| crystal | symmetry | case | functional | calculated smallest direct gap [eV] |
|---|---|---|---|---|
| Ge3SnSe2Te2 | P4mm | +1.6% axial strain along [110] at fixed cross-section | r²SCAN | 0.531 |
| CaMg2AsSb | P3m1 | - | HSE06 | 1.698 |
| Pb3HgTe4 | R-3m | - | HSE12 | 1.200 |
| HgF (mercurous fluoride) | I4/mmm | P = 1 GPa | RS-DDH | 3.967 |
| CaTeF6 | Immm | in the unit cell of SrTeF6 | HSE06 | 5.664 |
| C6H12Cl2HgN4O3 | P-1 | - | DD-r2SCANH | 6.367 |
| Mg2CdZn2Se5 | I-4m2 | uniaxial strain ∥ [100]: +2.4% | r2SCANh | 2.587 |
| PbBe3S3Se | Pmm2 | - | mBEEF | 1.448 |